Computed values

According to RPBE ΔSCF on r²SCAN+rVV10 geometries, a surface W atom (bonded to 10 W, and to Si of the adsorbate; level with the adsorbate-free surface's top heavy atom) beside the adsorbed product of the step SiCl4 → SiCl3* + Cl* on bare (110)-oriented tungsten surface (0.88 nm⁻² coverage) (remark: its lab check passed, but had no case like this; the product may have lower forms) has an E$_B$(W 4f7/2) (E$_F$ = 0, calibrated to one experimental line) of 30.90 eV and a ΔBE(W 4f7/2) vs. the substrate peak of -0.49 eV.